First-principles data

Calculations on a Ga atom (neighbours O at 1.87, 1.92, 1.93, 1.94 and 2.01 Å; nearest metal Ga at 2.79 Å) in amorphous InGaZnO4 quenched at 270 K/ps (defect-free, quenched sample 8) with HSE06 ΔSCF on r²SCAN geometries (remark: not checked against measurements; a learned potential made the glass) yield a core-level Ga 2p binding-energy shift (relative to its element's mean in the defect-free film) of -0.30 eV.
Calculations on a Ga atom (with a share of the trapped electrons; neighbours O at 1.92, 2.04 and 2.27 Å; nearest metal Ga at 2.49 Å; 4.92 Å from the defect) at interstitial H (charge -1; as a hydroxyl; nearest metals Ga at 2.3 Å, Ga at 2.5 Å, Ga at 2.6 Å, Ga at 2.9 Å and Ga at 3.2 Å) in Ga2O3 in the amorphous state with r²SCAN ΔSCF (remark: not checked against measurements; a learned potential made the glass; metals trap two of the electrons, and in HSE06 such forms are almost never as stable as charge +1; includes a lasting rearrangement of the glass; without the cell's charged background, about 0.2 eV higher per unit of positive charge) yield a core-level Ga 2p binding-energy shift (relative to its element's mean in the defect-free film) of -0.94 eV.